{"compound": "cubic boron nitride", "system": "chlorine dopant on a nitrogen site, charge state +1, 1 unpaired electron, free-carrier scattering neglected, defect concentration 1 × 10²⁰ cm⁻³", "method": "HSE06 (partly with r2SCAN force constants) + T-matrix and Boltzmann transport", "remark": "the same calculation in r2SCAN missed its lab check on dopants that give free carriers; the defect's scattering is probably a little low; leaves out scattering by the defect's spin or reorientation", "mean phonon-defect scattering rate τ⁻¹ at a frequency of 3 THz [ns⁻¹]": 0.14, "mean phonon-defect scattering rate τ⁻¹ at a frequency of 4 THz [ns⁻¹]": 0.49, "mean phonon-defect scattering rate τ⁻¹ at a frequency of 6 THz [ns⁻¹]": 3.4, "mean phonon-defect scattering rate τ⁻¹ at a frequency of 8 THz [ns⁻¹]": 21, "mean phonon-defect scattering rate τ⁻¹ at a frequency of 12 THz [ns⁻¹]": 230, "mean phonon-defect scattering rate τ⁻¹ at a frequency of 16 THz [ns⁻¹]": 140}
{"compound": "clean Mo(110)", "system": "full inhibitor layer of benzoic acid (bound by PhCOOH → C7H5O2* + ½ H2), 1.54 nm² periodic slab, molecular surface concentration 2.0 nm⁻²", "method": "r2SCAN+rVV10", "remark": "this method missed its lab check on layers' densities and losses", "mean reaction energy per molecule [eV]": -4.71, "reaction energy of putting back the most weakly held molecule [eV]": -5.24}
{"compound": "Cl-covered Si(001)-2×1", "system": "reaction SiH4(g) + Cl* → SiH3* + HCl(g) (exchange with a surface group; the two bonds swap partners) at a surface Ge atom next to Ge, 2.36 nm² cell", "method": "HSE06-D3(BJ)//r2SCAN+rVV10", "remark": "not checked against measurements; includes a rearrangement after desorption; other bonds change too", "overall reaction barrier, maximum energy rise from any state to a subsequent state, including product desorption [eV]": 1.57}
{"compound": "non-crystalline In-Zn oxide of metal composition In:Zn = 1:3", "system": "Zn atom (neighbours O at 1.94, 1.96 and 1.97 Å; H at 1.74 Å; nearest metal Zn at 3.03 Å; 1.74 Å from the defect) at an O vacancy holding one H (charge +1; as H on metal; the missing O was bonded to 1 In and 3 Zn; nearest metals Zn at 1.9 Å, In at 2.1 Å, Zn at 2.3 Å, Zn at 2.8 Å and Zn at 3.2 Å)", "method": "HSE06 ΔSCF on r2SCAN geometries", "remark": "not checked against measurements; a learned potential made the glass; without the cell's charged background, about 0.2 eV higher per unit of positive charge", "XPS chemical shift ΔE_b of the Zn 2p level relative to its mean in the defect-free film [eV]": 0.49}
{"compound": "clean W(110)", "system": "N atom (in C5H15N2Si; bonded to 2 C and Si, and to W of the surface) of reacted SiMe2(NMe2)2 (split into C5H15N2Si (on W) and CH3 (on W)), adsorbate coverage of 0.88 per nm²", "method": "RPBE ΔSCF on r2SCAN+rVV10 geometries", "remark": "its lab check passed, but had no case like this; other products may be lower", "N 1s BE (vs. E_F, one-point calibration to experiment) [eV]": 399.01}
{"compound": "isolated neutral Rb–Xe atom pair", "system": "lowest state found, impact parameter b = 0, vs. E_cm", "method": "scalar-relativistic ωB97M-V", "remark": "not checked against measurements", "distance of closest approach at 1 eV [Å]": 2.826, "distance of closest approach at 3 eV [Å]": 2.473, "distance of closest approach at 10 eV [Å]": 2.071, "distance of closest approach at 30 eV [Å]": 1.692, "distance of closest approach at 100 eV [Å]": 1.289, "distance of closest approach at 300 eV [Å]": 0.971}
{"compound": "O_Ti defect 1.3 Å beneath the Al-terminated (110) surface of Al3Ti", "system": "O moves off-site on relaxation", "method": "RPBE on rescaled rev-vdW-DF2 geometries", "remark": "the same calculation in rev-vdW-DF2 missed its lab check on pure metals; metastable, as the impurity lies lower away from the site", "E_sub (O from H2O(g) − H2(g), Ti to Ti(s)) [eV]": 1.17, "segregation energy relative to the equivalent site 4.0 Å below the surface (negative if this site is favored) [eV]": -0.56}
{"compound": "HF2⁻-mediated Si–N bond breaking in the Si(NHSiH3)2(NH2)-NHSiH3 cluster model of silicon nitride in water", "system": "extra explicit waters: 3, etchant: 1 M, mechanism: associative", "method": "r2SCAN-D4/SMD//B3LYP-D4", "remark": "this method missed its lab check; probably overstates the barrier, as another protonated group would leave first; ωB97M-V's Si-N barriers are far below those from measured etch rates", "Gibbs free energy barrier at 25 °C (largest rise from the reactants or any preceding minimum) [kJ mol⁻¹]": 70.1, "log10 of the per-bond transition state theory rate in s⁻¹ at 25 °C in 1 M etchant": 0.5}
{"compound": "the gas-phase dissociative ionization e⁻ + IrCp(CO)(PMe3) → IrCp(CO)⁺ + PMe3 + 2 e⁻", "method": "ωB97M-V//ωB97X-D3(BJ)", "remark": "not checked against measurements", "thermodynamic energy threshold E_thr at 0 K [eV]": 9.96}
{"compound": "F on the O site of o-Hf0.5Zr0.5O2 sandwiched between TiN(111) electrodes having 5.6 more O per nm²", "system": "3.8 Å from the surface atomic plane of the electrode at interface 1, on an orthorhombic Hf0.5Zr0.5O2 site coordinated to 2 Hf and 1 Zr, areal concentration 6.3×10¹³ cm⁻²", "method": "r2SCAN meta-GGA", "remark": "one site in one model; the oxide holds a little charge at the Fermi level; only its sign was checked against measurements", "electron barrier shift (positive for an increase in effective work function) [eV]": -0.10}
{"compound": "isolated neutral K–Zn atom pair", "system": "state: lowest found, energy reference: free atoms", "method": "scalar-relativistic Hartree-Fock", "remark": "not checked against measurements", "V(r = 3 Å) [eV]": 0.473, "V(r = 3.25 Å) [eV]": 0.267}
{"compound": "clean Au(111)", "system": "ordered monolayer of the thiol C18H38S (R-SH → RS* + ½ H2, R = octadecyl), surface density 4.58 molecules per nm², 1 in each cell", "method": "rev-vdW-DF2", "remark": "without the metal adatoms that real thiolates bind; without the herringbone reconstruction", "number of gauche dihedrals in the tail chains [per cell]": 0, "mean molecule–substrate bond count [per molecule]": 2, "average adsorbate–substrate bond length d(S–Au) [Å]": 2.49}
{"compound": "ordered Hf0.5Zr0.5O2", "space_group": "Pc", "system": "scandium–hydrogen defect pair (Sc_Hf–H_i), C1-symmetric defect in the +1 charge state, polar orthorhombic host with alternating hafnium and zirconium (001) planes", "method": "HSE06 at r2SCAN's lattice", "d(H–O) at the defect [Å]": 0.972, "H...O separation between the hydrogen of the defect and the closest acceptor it points towards [Å]": 1.884}
{"compound": "boron phosphide", "space_group": "F-43m", "system": "S solute atom at an P lattice site, coherent TB on (111),, rotation twin, charge state +1, relative to the same bulk site on the lower-energy side of the polar boundary", "method": "PBEsol on rescaled r2SCAN geometries (VASP)", "remark": "not checked against measurements; uncertain by about 0.005 eV from the potential step across the fault", "site energy ΔE in a hexagonal (h) stacking environment, 1.0 Å from the centre of the planar defect towards the cation-terminated face [eV]": 0.060, "segregation energy E_seg (negative if favorable) in locally cubic stacking, 1.6 Å from the fault center on the anion-face side [eV]": 0.017, "segregation energy E_seg (negative if favorable) in locally cubic stacking, 4.3 Å from the fault center on the anion-face side [eV]": -0.003}
{"compound": "iridium (111) substrate carrying an adsorbed layer of atomic fluorine", "system": "cell cross-section 1.03 nm^2", "method": "rev-vdW-DF2", "remark": "at best metastable in rev-vdW-DF2; a forced packing, past saturation", "WF at 21.3 per nm² [eV]": 8.57, "average Bader charge per adsorbate at a coverage of 21.3 nm⁻² [e]": -0.43}
{"compound": "wurtzite AlN doped with O (6.25% of anion sites), charge-compensated by cation vacancies (2.08% of cation sites)", "system": "(0001) film under 0% biaxial epitaxial strain, Al47N45O3 cell", "method": "DFT-LDA", "remark": "not checked against measurements", "longitudinal acoustic velocity along c (open circuit) [km/s]": 10.74}